According to LAK ΔSCF on r2SCAN geometries, a Zn atom (neighbours O at 1.88, 1.98 and 2.01 Å; H at 1.61 Å; nearest metal Zn at 3.15 Å; 1.61 Å from the defect) at an O vacancy holding one H (charge +1; as H on metal; the missing O was bonded to 1 Ga and 3 Zn; nearest metals Zn at 1.7 Å, Zn at 1.8 Å, Zn at 2.6 Å, Ga at 3.2 Å and Ga at 3.2 Å) in amorphous Ga-Zn-O with Ga:Zn = 1:1 (remark: not checked against measurements; a learned potential made the glass; includes a lasting rearrangement of the glass; without the cell's charged background, about 0.2 eV higher per unit of positive charge) has an EB(Zn 2p) − ⟨EB(Zn 2p, defect-free film)⟩ of 0.08 eV.
According to r2SCAN ΔSCF, a Zn atom (neighbours O at 1.94, 2.00 and 2.03 Å; H at 1.61 Å; nearest metal Zn at 2.71 Å; 1.61 Å from the defect) at an O vacancy holding one H (charge +1; as H on metal; the missing O was bonded to 1 In and 3 Zn; nearest metals Zn at 1.6 Å, Zn at 2.3 Å, In at 2.3 Å, Zn at 2.9 Å and Zn at 3.6 Å) in amorphous In-Zn-O with In:Zn = 1:2 (remark: not checked against measurements; a learned potential made the glass; includes a lasting rearrangement of the glass; without the cell's charged background, about 0.2 eV higher per unit of positive charge) has an EB(Zn 2p) − ⟨EB(Zn 2p, defect-free film)⟩ of 0.22 eV.
According to LAK ΔSCF on r2SCAN geometries, a Zn atom (neighbours O at 1.88, 1.92, 2.03 and 2.16 Å; nearest metal In at 3.09 Å; 3.86 Å from the defect) at an O vacancy (charge +2; the missing O was bonded to 3 In and 1 Zn; nearest metals In at 2.4 Å, In at 2.6 Å, Zn at 2.8 Å, In at 3.2 Å and Zn at 3.3 Å) in a-InGaZnO4 at a low density of 5.24 g/cm³ (remark: not checked against measurements; a learned potential made the glass; includes a lasting rearrangement of the glass; without the cell's charged background, about 0.2 eV higher per unit of positive charge) has an EB(Zn 2p) − ⟨EB(Zn 2p, defect-free film)⟩ of -0.75 eV.
According to LAK ΔSCF on r2SCAN geometries, a Zn atom (neighbours O at 1.93, 1.95 and 2.00 Å; H at 1.76 Å; nearest metal Zn at 3.08 Å; 1.76 Å from the defect) at an O vacancy holding one H (charge +1; as H on metal; the missing O was bonded to 1 In and 3 Zn; nearest metals Zn at 1.9 Å, Zn at 1.9 Å, Zn at 1.9 Å, In at 2.4 Å and Zn at 3.4 Å) in amorphous In-Ga-Zn oxide (In:Ga:Zn = 1:1:4) (remark: not checked against measurements; a learned potential made the glass; without the cell's charged background, about 0.2 eV higher per unit of positive charge) has an EB(Zn 2p) − ⟨EB(Zn 2p, defect-free film)⟩ of 0.36 eV.
According to HSE06 ΔSCF on r2SCAN geometries, a Zn atom (neighbours O at 1.88, 1.89, 1.92 and 2.11 Å; nearest metal Ga at 2.95 Å; 2.75 Å from the defect) at an O vacancy (charge +2; the missing O was bonded to 1 Ga and 3 Zn; nearest metals Zn at 2.0 Å, Zn at 2.5 Å, Zn at 2.7 Å, Ga at 2.8 Å and Ga at 3.1 Å) in amorphous InGaZnO_x (In/Ga/Zn molar ratio 1/3/6) (remark: not checked against measurements; a learned potential made the glass; includes a lasting rearrangement of the glass; without the cell's charged background, about 0.2 eV higher per unit of positive charge) has an EB(Zn 2p) − ⟨EB(Zn 2p, defect-free film)⟩ of -0.56 eV.
At the HSE06 ΔSCF on r2SCAN geometries level, a Zn atom (neighbours O at 1.90, 1.93 and 2.11 Å; H at 1.55 Å; nearest metal Zn at 2.55 Å; 1.55 Å from the defect) at an O vacancy holding one H (charge -1; as H on metal; the missing O was bonded to 1 In and 3 Zn; nearest metals Zn at 1.5 Å, Zn at 2.0 Å, Zn at 2.1 Å, In at 2.1 Å and In at 3.5 Å) in amorphous In-Zn-O with In:Zn = 1:3 (remark: not checked against measurements; a learned potential made the glass; it may ionize in a larger cell; metals trap two of the electrons, and in HSE06 such forms are almost never as stable as charge +1; without the cell's charged background, about 0.2 eV higher per unit of positive charge) shows an EB(Zn 2p) − ⟨EB(Zn 2p, defect-free film)⟩ of 0.25 eV.
According to r2SCAN ΔSCF on HSE06 geometries, a Zn atom (bonded to 3 O at 1.97 to 2.09 Å and 1 C at 2.04 Å; bonded to the added C; 3.8 Å into the amorphous InGaZn4O7 from the interface) at C on O's site with added H (charge 0; spin moment 1 μB; 1.4 Å into the amorphous InGaZn4O7 from the interface) in a stack of non-crystalline Al2O3 layer over a non-crystalline InGaZn4O7 underlayer (remark: atoms' shifts narrowly missed their lab check; one small model of the interface; the mean of any spin-split line; includes a wider rearrangement of the stack; a lower structure may be missing) has a ΔEB(Zn 2p) relative to the same atom in the defect-free system of 0.10 eV.
At the LAK ΔSCF on r2SCAN geometries level, a Zn atom (neighbours O at 1.89, 1.91 and 1.97 Å; nearest metal In at 2.92 Å; 2.59 Å from the defect) at an O vacancy (charge +2; the missing O was bonded to 1 In and 3 Zn; nearest metals Zn at 2.2 Å, Zn at 2.6 Å, In at 2.7 Å, Zn at 2.7 Å and Zn at 3.3 Å) in amorphous InGaZnO_x (In/Ga/Zn molar ratio 3/1/1) (remark: not checked against measurements; a learned potential made the glass; without the cell's charged background, about 0.2 eV higher per unit of positive charge) shows an EB(Zn 2p) − ⟨EB(Zn 2p, defect-free film)⟩ of 0.97 eV.
At the LAK ΔSCF on r2SCAN geometries level, a Zn atom (with a share of the trapped electrons; neighbours O at 1.93, 1.95 and 2.08 Å; nearest metal Ga at 2.53 Å; 1.68 Å from the defect) at an O vacancy (charge 0; the missing O was bonded to 1 In, 1 Ga and 1 Zn; nearest metals Ga at 1.6 Å, Zn at 1.7 Å, In at 2.3 Å, In at 3.0 Å and Zn at 3.1 Å) in amorphous In-Ga-Zn oxide (In:Ga:Zn = 4:2:3) (remark: not checked against measurements; a learned potential made the glass) shows an EB(Zn 2p) − ⟨EB(Zn 2p, defect-free film)⟩ of -0.20 eV.
At the LAK ΔSCF on r2SCAN geometries level, a metal with a share of the trapped electrons at interstitial H (charge -1; with two electrons trapped on metals) in amorphous InGaZnO_x (In/Ga/Zn molar ratio 2/1/2) (remark: not checked against measurements; a learned potential made the glass; without the cell's charged background, about 0.2 eV higher per unit of positive charge; some sites may ionize in a larger cell; most sites include a lasting rearrangement of the glass; most sites are probably less stable than at charge +1) shows a Zn 2p core-level shift (CLS) averaged over 9 Zn sites and referenced to the mean Zn binding energy in the defect-free film of -0.14 eV, a minimum Zn 2p core-level binding-energy shift over 9 Zn sites (relative to the Zn mean in the defect-free film) of -0.86 eV and an Eb(Zn 2p, highest of 9 Zn sites) − Eb(Zn 2p, defect-free film mean) of 0.24 eV.
According to LAK ΔSCF on r2SCAN geometries, a Zn atom (neighbours O at 1.90, 2.02, 2.07 and 2.11 Å; nearest metal In at 3.07 Å; 3.83 Å from the defect) at interstitial H (charge +1; as a hydroxyl; nearest metals Ga at 2.2 Å, Ga at 2.5 Å, Ga at 2.7 Å, In at 2.8 Å and Ga at 3.3 Å) in amorphous InGaZnO_x (In/Ga/Zn molar ratio 2/2/1) (remark: not checked against measurements; a learned potential made the glass; without the cell's charged background, about 0.2 eV higher per unit of positive charge) has an EB(Zn 2p) − ⟨EB(Zn 2p, defect-free film)⟩ of 0.08 eV.
At the HSE06 ΔSCF on r2SCAN geometries level, a Zn atom (neighbours O at 1.89, 1.96 and 2.00 Å; H at 1.71 Å; nearest metal Zn at 2.77 Å; 1.71 Å from the defect) at an O vacancy holding one H (charge +1; as H on metal; the missing O was bonded to 1 In and 3 Zn; nearest metals Zn at 1.9 Å, Zn at 2.0 Å, In at 2.4 Å, Zn at 2.8 Å and Zn at 3.1 Å) in amorphous In-Zn-O with In:Zn = 1:5 (remark: not checked against measurements; a learned potential made the glass; without the cell's charged background, about 0.2 eV higher per unit of positive charge) shows an EB(Zn 2p) − ⟨EB(Zn 2p, defect-free film)⟩ of 0.37 eV.
According to HSE06 ΔSCF on r2SCAN geometries, a Zn atom (neighbours O at 1.96, 2.04 and 2.04 Å; H at 1.75 Å; nearest metal In at 3.01 Å; 1.75 Å from the defect) at an O vacancy holding two H (charge 0; as two H on metals; the missing O was bonded to 2 In, 1 Ga and 1 Zn; nearest metals Ga at 2.0 Å, In at 2.4 Å, Zn at 2.4 Å, In at 2.5 Å and In at 3.2 Å) in amorphous In-Ga-Zn oxide (In:Ga:Zn = 4:1:1) (remark: not checked against measurements; a learned potential made the glass) has an EB(Zn 2p) − ⟨EB(Zn 2p, defect-free film)⟩ of 0.40 eV.
At the PBEsol ΔSCF on r2SCAN geometries level, the S_O–V_Zn pair in wurtzite zinc monoxide (charge -2, atom: Zn with 3 O at 1.98 to 1.99 Å and 1 S at 2.24 Å, 2.2 Å from the defect) (remark: such values missed their lab check, which had only other elements) shows an EB(Zn 2p) − EB(Zn 2p, perfect crystal) of -0.65 eV.
At the HSE06 ΔSCF on r2SCAN geometries level, a Zn atom (neighbours O at 1.90, 1.94, 1.95 and 2.10 Å; nearest metal Zn at 2.92 Å) in amorphous InGaZnO_x (In/Ga/Zn molar ratio 1/1/2) (undefected host, quenched structure no. 1) (remark: not checked against measurements; a learned potential made the glass) shows an EB(Zn 2p) − ⟨EB(Zn 2p, defect-free film)⟩ of 0.06 eV.
According to LAK ΔSCF on r2SCAN geometries, a Zn atom (neighbours O at 1.93, 1.99 and 2.09 Å; H at 1.72 Å; nearest metal Zn at 2.71 Å; 1.72 Å from the defect) at interstitial H (charge -1; as H on metal; nearest metals Zn at 1.7 Å, Zn at 1.8 Å, Zn at 1.9 Å, Ga at 3.1 Å and Ga at 3.5 Å) in amorphous Ga-Zn-O with Ga:Zn = 2:1 (remark: not checked against measurements; a learned potential made the glass; usually not the lowest form at this charge; includes a lasting rearrangement of the glass; without the cell's charged background, about 0.2 eV higher per unit of positive charge) has an EB(Zn 2p) − ⟨EB(Zn 2p, defect-free film)⟩ of 0.03 eV.
According to LAK ΔSCF on r2SCAN geometries, a Zn atom (neighbours O at 1.92, 1.98 and 2.03 Å; H at 1.71 Å; nearest metal In at 2.88 Å; 1.71 Å from the defect) at an O vacancy holding one H (charge +1; as H on metal; the missing O was bonded to 2 In, 1 Ga and 1 Zn; nearest metals Zn at 2.0 Å, In at 2.1 Å, Ga at 2.3 Å, In at 2.5 Å and Zn at 3.2 Å) in amorphous InGaZnO_x (In/Ga/Zn molar ratio 3/1/2) (remark: not checked against measurements; a learned potential made the glass; without the cell's charged background, about 0.2 eV higher per unit of positive charge) has an EB(Zn 2p) − ⟨EB(Zn 2p, defect-free film)⟩ of 0.58 eV.
According to PBEsol ΔSCF on HSE06 geometries, a Zn atom (bonded to 3 O at 1.90 to 1.92 Å; 2.4 Å into the amorphous In3GaZn2O8 from the interface) in a stack of non-crystalline HfO2 layer over a non-crystalline In3GaZn2O8 underlayer (remark: atoms' shifts narrowly missed their lab check; one small model of the interface) has a Zn 2p chemical shift from the average binding energy in the bulk-like region of the amorphous In3GaZn2O8 of 0.69 eV, a Zn 2p BE shift due to initial-state effects, relative to the average BE inside the a-In3GaZn2O8 layer of 0.89 eV and a final-state part of the Zn 2p CLS (vs. a-In3GaZn2O8 interior mean) of -0.20 eV.
At the r2SCAN ΔSCF level, a Zn atom (neighbours O at 1.87, 1.91 and 1.97 Å; nearest metal Ga at 2.88 Å; 2.3 Å from the defect) at an O vacancy (charge +2; the missing O was bonded to 1 Ga and 3 Zn; nearest metals Zn at 2.1 Å, Zn at 2.2 Å, Zn at 2.3 Å, Ga at 2.4 Å and Zn at 3.5 Å) in amorphous Ga-Zn oxide (Ga:Zn = 1:5) (remark: not checked against measurements; a learned potential made the glass; includes a lasting rearrangement of the glass; without the cell's charged background, about 0.2 eV higher per unit of positive charge) shows an EB(Zn 2p) − ⟨EB(Zn 2p, defect-free film)⟩ of 1.13 eV.
According to PBEsol ΔSCF on HSE06 geometries, a Zn atom (bonded to 5 O at 1.96 to 2.26 Å; 2.2 Å into the amorphous InGaZn4O7 from the interface) in a stack of non-crystalline HfO2 layer over a non-crystalline InGaZn4O7 underlayer (remark: atoms' shifts narrowly missed their lab check; one small model of the interface) has a Zn 2p chemical shift from the average binding energy in the bulk-like region of the amorphous InGaZn4O7 of -0.16 eV, a Zn 2p BE shift due to initial-state effects, relative to the average BE inside the a-InGaZn4O7 layer of -0.24 eV and a final-state part of the Zn 2p CLS (vs. a-InGaZn4O7 interior mean) of 0.08 eV.
At the r2SCAN ΔSCF level, a Zn atom (neighbours O at 1.93, 1.94 and 2.04 Å; H at 1.64 Å; nearest metal In at 2.75 Å; 1.64 Å from the defect) at an O vacancy holding one H (charge -1; as H on metal; the missing O was bonded to 3 In and 1 Zn; nearest metals In at 1.9 Å, Zn at 2.3 Å, In at 2.3 Å, In at 2.5 Å and In at 3.7 Å) in amorphous In-Ga-Zn oxide (In:Ga:Zn = 5:1:3) (remark: not checked against measurements; a learned potential made the glass; it may ionize in a larger cell; metals trap two of the electrons, and in HSE06 such forms are almost never as stable as charge +1; without the cell's charged background, about 0.2 eV higher per unit of positive charge) shows an EB(Zn 2p) − ⟨EB(Zn 2p, defect-free film)⟩ of -0.58 eV.
According to HSE06 ΔSCF on r2SCAN geometries, a random atom in amorphous Ga-Zn oxide (Ga:Zn = 5:1) (defect-free) (remark: not checked against measurements; a learned potential made the glass) has a ΔBE(Zn 2p) relative to the Zn mean in the defect-free film (max of 4 sites) of -0.13 eV and a Zn 2p XPS BE shift variability between sites (1 SD, n = 4) of 0.19 eV.
At the LAK ΔSCF on r2SCAN geometries level, a Zn atom (neighbours O at 1.87, 2.06 and 2.09 Å; H at 1.61 Å; nearest metal Zn at 2.70 Å; 1.61 Å from the defect) at interstitial H (charge -1; as H on metal; nearest metals Zn at 1.6 Å, Zn at 1.9 Å, Zn at 2.1 Å, Zn at 2.3 Å and Zn at 3.0 Å) in amorphous InGaZnO_x (In/Ga/Zn molar ratio 2/1/3) (remark: not checked against measurements; a learned potential made the glass; usually not the lowest form at this charge; without the cell's charged background, about 0.2 eV higher per unit of positive charge) shows an EB(Zn 2p) − ⟨EB(Zn 2p, defect-free film)⟩ of -0.10 eV.